Simulation summary

With PBEsol, we obtain for the Ge_Si defect (site 3 of 3) in Fe₈Mn₃Si₅ (Pm3̄m, no. 221) (doped with 20% germanium) a density of states N(E) averaged over approximately EF ± 0.4 eV of 0.683 states/eV per atom, a spin polarization near EF of 77.57 %, a total spin magnetic moment of the cell of 9.005 μB and a highest spin magnetic moment among all atomic sites of 2.573 μB.
Calculations on AlAuLu (P31m, no. 157) with LDA yield a density of states N(E) averaged over approximately EF ± 0.4 eV of 0.501 states/eV per atom.